| formula | symmetry | case | functional | remark | result |
|---|---|---|---|---|---|
| Sr3In2As4 | C2/m | - | DFT (r2SCAN) | - | formation energy -1.02 eV/atom |
| HfNb2V3N6 | P3m1 | Mo substituting for Nb (site 2 of 2), 1 in 8 | DFT (r2SCAN) | - | lattice constant a 2.896 Å; lattice constant c 16.07 Å; mean distance from the doped site to its 6 nearest neighbours 2.153 Å; change in volume per atom -0.393 % |
| SrV4O10 | P-1 | substitutional palladium impurity at the vanadium site (Pd(V)) (site 2 of 4), 1 out of 8 | SCAN+rVV10 | doubtful: it includes the strain energy of another functional's geometry | substitution energy 7.75 eV |
| La5PAs4 | Immm | (0 1 0) face, thickness t = 12.2 Å | hybrid DFT (HSE06) | doubtful: the gap is so narrow that the bands may be crossed or inverted | computed smallest direct gap 0.131 eV |
| LaAgGeTe3 | P21/m | neutral germanium-on-tellurium antisite defect (GeTe) (next to 1 Ag, 2 Ge and 3 La), 24-atom supercell, elemental reference states | DFT (PBEsol) | - | formation energy 2.25 eV |
| LiNbO3-type ZnGeO3 | R3c | Sn substituting for Ge, 1 in 8 | DFT (r2SCAN) | - | substitution energy 0.03 eV |
| gadolinium orthovanadate | I41/amd | substitutional bismuth impurity at the vanadium site (Bi(V)), 1 out of 6 | DFT (r2SCAN) | - | net spin moment of the cell 42 μB; largest spin moment on one atom 6.941 μB |
| silyl rubidium | P21/m | (0 1 0) face, thickness t = 13.4 Å | DFT (LDA) | doubtful: it includes the strain energy of another functional's geometry | surface energy 0.22 J/m2 |